According to MS-B86bl, MgPb3Se2Te2 in R3m has a computed E_g of 0.6 eV.
At the HSE06 level, MgCd2S3 in Immm (+3% shear strain between [010] and [001]) shows a computed direct gap E_g,dir of 1.701 eV.
According to r2SCAN, Sr4CdCuP2As2 in Pm has an average volume per atom of 28 Å³/atom.
At the SevenNet-l3i5 (machine-learned potential) level, RhFe2 in Fd-3m shows a lowest zone-center optical phonon frequency (negative if imaginary) of 49.16 cm-1.
At the r2SCAN level, InAl3P3As in Pmm2 (at 4.5 GPa) shows a first-shell P bond distance (max.) of 2.493 angstrom and a (V − V_0)/V_0 of -4.876 %.
According to r2SCAN, Pb2SbAsO4I2 in Amm2 (remark: doubtful) has a hole effective mass (harmonic mean over directions) of 0.994 m0.
At the RPA@r²SCAN level, La2LiO3H in Immm (remark: doubtful: it includes the strain energy of another functional's geometry) shows a formation energy of -2.7 eV/atom.
At the r²SCAN+D3(BJ) level, InAlN2 in P-4m2 (+2% [100] uniaxial strain) shows an average volume per atom of 13 Å³/atom.
According to HSE06, InGaAl2SbAs3 in Cm has a formation energy of -0.1 eV/atom.
At the HSE06 level, Pb3Sr2BaSeS5 in Cm shows a highest Gamma-point phonon wavenumber of the calculated cell of 232.2 cm-1 and an energy of mixing ΔE_mix (reference states: BaSr2Pb3S6 and BaSr2Pb3Se6, both in space group C2/m) of 4.103 meV atom⁻¹.
At the PET-MAD-S 1.6 (machine-learned potential) level, Fr2PdH6 in Fm-3m (at 2 GPa) shows an average volume per atom of 20 Å³/atom.
At the PBEsol level, TiTaN2 in P321 shows a bulk modulus B_0 of 290 GPa.